With r²SCAN+U ΔSCF estimate, scaled to measurement, we obtain for rhombohedral KBa4B3N6 (R-3m, No. 166) (site: Ba2) an est. lowest Eu(II) 4f-to-5d transition energy in absorption of 2.35 eV.